First-principles data

Task: estimate the RPBE result for the Σ11 (113)[1-10] symmetric tilt grain boundary in CsCl-type RuAl (remark: not checked against measurements).
Answer: work of separation 3.28 J/m²

Task: estimate the r2SCAN result for the (41-52) twin boundary of hexagonal close-packed Ru (remark: not checked against measurements).
Answer: work of separation 4.77 J/m²

Q: What does PBEsol give for the Σ67 (972) CSL boundary with symmetric tilt about [-111] in FCC copper (remark: not checked against measurements)?
A: The work of separation is 3.02 J/m².

Q: What does PBEsol give for the (558)[1-10] symmetric tilt CSL boundary (Σ = 57) in BCC Mo (remark: not checked against measurements)?
A: The work of separation is 5.02 J/m².

Q: What does PBEsol give for the [1-10]-axis Σ3 (441)/(225) asymmetric tilt CSL boundary in W (bcc) (remark: not checked against measurements)?
A: The work of separation is 5.54 J/m².

Task: estimate the r2SCAN result for the Σ31 (7-32)[11-2] symmetric tilt grain boundary in fcc Ir (remark: not checked against measurements).
Answer: work of separation 4.66 J/m²

Q: What does PBEsol give for the face-centred cubic Rh(111) / Si / face-centred cubic Rh(111) stack with Si at 3.6 × 10¹⁴ cm⁻² (listed from the bottom up, close-packed rows parallel, the two leads aligned) (remark: the same calculation in r2SCAN missed its lab check; an idealized interface; a lower structure may exist)?
A: The work of separation (at the weakest cut) is 4.55 J/m².